{"formula": "CuIn7Si4F24", "sg": "P-43m, cubic", "xc": "PBE0", "E_form [eV/atom]": -2.59}
{"formula": "Mg2Rh3Zn", "sg": "Cmmm, orthorhombic", "xc": "r2SCAN meta-GGA", "E_form [eV/atom]": -0.46}
{"formula": "Ba15CaSn8O32", "sg": "Cm", "xc": "r2SCANh", "E_form [eV/atom]": -2.60}
{"formula": "MgBe15Se8S8", "sg": "Fmm2, orthorhombic", "xc": "r2SCANh", "E_form [eV/atom]": -1.10}
{"formula": "Ca7AuV8O16", "sg": "C2/m", "xc": "HSE06 hybrid DFT", "E_form [eV/atom]": -2.55}
{"formula": "Ca2CuIn3", "sg": "Cm, monoclinic", "xc": "r2SCAN meta-GGA", "E_form [eV/atom]": -0.46}
{"formula": "Sn6SiO8", "sg": "F-43m, cubic", "xc": "HSE06 hybrid DFT", "E_form [eV/atom]": -1.54}
{"formula": "ScTi3N4", "sg": "Pm-3m, cubic", "xc": "r2SCAN+rVV10", "E_form [eV/atom]": -2.05}